| crystal | space group | system | method | atomic volume [Å^3/atom] |
|---|---|---|---|---|
| MgHgTe<sub>2</sub> | P-4m2 | - | B3LYP+SOC | 36.0 |
| Hf<sub>2</sub>WAl<sub>3</sub> | R-3m | +3% uniaxial strain along [0001] | PBEsol | 17.5 |
| Hf<sub>2</sub>MnAu | P4/mmm | - | r²SCAN | 17.5 |
| Cs2RbWF6 | Fm-3m | - | PBEsol | 20.3 |
| LiLuPtSn | F-43m | - | MACE-MPA-0 (machine-learned potential) | 18.2 |
| 3R-molybdenum(IV) selenide | - | -2.4% uniaxial strain along [0001] | PET-MAD-S 1.6+D3(BJ) (machine-learned potential) | 20.1 |
| RbMgH2F | P4/mmm | +0.75% uniaxial strain along [110] | r²SCAN+D4+SOC | 13.6 |
| Zr<sub>2</sub>Ir<sub>3</sub>Cd<sub>2</sub> | R-3m | - | mBEEF | 18.5 |
| Ga<sub>7</sub>AlS<sub>8</sub> | P3m1 | +1% uniaxial strain along [11-20] | PBEsol+D3 | 21.1 |
| CoPt<sub>2</sub>Ni | P4/mmm | - | r²SCAN | 13.3 |
| GaAlB<sub>2</sub>N<sub>4</sub> | R3m | - | r²SCAN-L | 8.4 |
| MgCd3Te4 | R3m | - | MS1 | 34.9 |
| Sr<sub>2</sub>AuAs | Fm-3m | - | MACE-MPA-0 (machine-learned potential) | 28.3 |
| Al4NP2As | Pm | - | GFN1-xTB (tight binding) | 19.0 |
| Pd<sub>8</sub>Te | I4/mmm | +1% uniaxial strain along [001] | HSE06 | 15.5 |
| Pb<sub>3</sub>SeTe<sub>2</sub> | Immm | - | r²SCAN | 33.1 |